DFT results

optPBE-vdW run on (101) tetragonal Ta6Mo surface in I4/mmm, 9.6 Å thick layer finished: DOS within ~0.2 eV of E_F = 0.923 states/eV per atom
DFT-PBEsol run on (001) triclinic Ti4Nb2Mo surface in P-1, 12.1 Å thick layer finished: DOS within ~0.2 eV of E_F = 1.445 states/eV per atom